| Formula | Symmetry | System | Method | Result |
|---|---|---|---|---|
| Ti3IrGa5 | P-62m | - | r2SCAN+SOC | density of states N(E) averaged over approximately EF ± 0.2 eV 0.627 states/eV per atom |
| GaB4P4Sb | Imm2 | - | DFT (PBEsol) | density of states N(E) averaged over approximately EF ± 0.2 eV 0.050 states/eV per atom; GH 102.0 GPa; E_Hill 243.2 GPa; Poisson's ratio (Voigt–Reuss–Hill average) 0.192; HV (empirical estimate) 15.40 GPa; polycrystalline longitudinal elastic wave velocity vl 7.999 km s⁻¹ |
| YHfInGa | F-43m | - | PBEsol+SOC | density of states N(E) averaged over approximately EF ± 0.2 eV 0.997 states/eV per atom |
| SrPt2 | Fd-3m | - | WC | density of states N(E) averaged over approximately EF ± 0.2 eV 0.690 states/eV per atom |
| LaYPtPd | F-43m | - | r2SCAN meta-GGA | density of states N(E) averaged over approximately EF ± 0.2 eV 0.608 states/eV per atom; avg. Fermi velocity vF 6.288 10⁵ m/s; Drude plasma energy ħω_p averaged over directions 5.471 eV; direction-averaged ρλ 10.95 10⁻¹⁶ Ω m² |
| Ta5Ru | Cmmm | +4.5% strain along [100], no Poisson relaxation | DFT (PBEsol) | density of states N(E) averaged over approximately EF ± 0.2 eV 0.784 states/eV per atom; strain energy per atom 31.80 meV/atom; uniaxial stress σ (positive in tension) 13.23 GPa |
| TaZr2Mn | Immm | fixed TaNb2Mn cell | r2SCAN+rVV10 | density of states N(E) averaged over approximately EF ± 0.2 eV 0.840 states/eV per atom; avg. Fermi velocity vF 3.963 10⁵ m/s |
| Mg2AgAl | P63/mmc | fixed Mg2PdAl cell | DFT (PBEsol) | density of states N(E) averaged over approximately EF ± 0.2 eV 0.273 states/eV per atom |